Simulation summary

r2SCAN on HSE06 geometries predicts that N on C's site next to a vacancy of Si in 4H-SiC in P63mc (4H polytype, charge -2, spin 1/2, on the hexagonal site of C and the quasi-cubic site of Si, about C1 symmetry, nucleus: C with 3 Si at 1.78 Å, 3.38 Å from the atom with the most spin) (remark: in a test radical the isotropic part was over 25% off the all-electron value) has an isotropic ¹³C hyperfine coupling constant of 21.5 MHz and a ¹³C anisotropic hyperfine parameter b (A∥ = a + 2b) of 7.31 MHz.
PBEsol on HSE06 geometries predicts that a vacancy of C next to interstitial H in C in Fd-3m (charge -2, spin 1/2, about Cs symmetry, nucleus: C with 4 C at 1.53 to 1.55 Å, 2.43 Å from the atom with the most spin, mean of 4 alike) has an isotropic ¹³C hyperfine coupling constant of 19.9 MHz, a ¹³C anisotropic hyperfine parameter b (A∥ = a + 2b) of 2.55 MHz and a Voronoi atomic spin population ρ of 0.021 electrons.